1. A15 V3As in Pm-3n: SevenNet-0 (machine-learned potential) mean atomic volume 13.4 Å³/atom
2. alpha-PbBiVO$_5$, under an applied pressure of 10 GPa: CHGNet 0.3.0 (machine-learned potential) mean atomic volume 13.6 Å³/atom
3. Al4 Pd1 Y2 Zn1 in #38: PBEsol mean atomic volume 18.4 Å³/atom
4. CuAgIn2S4 in I-4: revPBE0 mean atomic volume 23.5 Å³/atom